Calculated properties

rev-vdW-DF2 gives H2* → 2 H* on CH2CHCH2-precovered Rh(211) (2.8 CH2CHCH2/nm²) (lateral cell area: 1.07 nm²) (remark: this method missed its lab check on clean surfaces' barriers; the barrier may be too high, as the path starts above the reactants' lowest state) a reverse activation barrier from the separately adsorbed products of 0.84 eV, an energy of the transition state relative to the gas-phase reactant of -0.04 eV and an energy of the transition state less that on the clean surface, both relative to the gas of 0.54 eV.
RPBE//rev-vdW-DF2 gives CH3CH2I(ads) → CH3CHI(ads) + H(ads) on chd-precovered (1.9 nm⁻²) Ru(0001) (1.59 nm² cell, chd: 1,3-cyclohexadiene) (remark: an adsorbed state may be short-lived; only an estimate, as no saddle converged; further bonds break past the saddle; the top lies below the separated reactants or products) a reverse activation barrier from the separately adsorbed products of -0.89 eV.